Simulation summary

Calculations on the third transition state of Ge-Se bond oxidation in a GeH2(OH)-SeGeH3 cluster representing GeSe, by H2O2 in water (3 further explicit waters, etchant at 1 mol/L, multistep oxidation; at this point: Ge-O forms, Ge-Se breaks and H transfer) with ωB97M-V/SMD//B3LYP-D4 yield a bond order (Wiberg) of the Ge–Se linkage to the departing fragment of 0.66, a charge of the central Ge in Knizia's intrinsic atomic orbital scheme of 0.92 e, an IAO atomic charge on the departing Se atom of 0.50 e and a bond order (Wiberg) of the nascent Ge–O bond of 0.45.
Calculations on TS2 for H3O⁺-promoted hydrolytic cleavage of the Ge–Se bond of GeH2(OH)–SeGeH3, a cluster model of GeSe, in water (3 further explicit waters, etchant at 1 mol/L, associative path; at this point: Ge-O forms) with ωB97M-V/SMD//B3LYP-D4 (remark: the vibrations don't confirm a saddle) yield a bond order (Wiberg) of the Ge–Se linkage to the departing fragment of 0.76, a charge of the central Ge in Knizia's intrinsic atomic orbital scheme of 0.92 e and an IAO atomic charge on the departing Se atom of 0.11 e.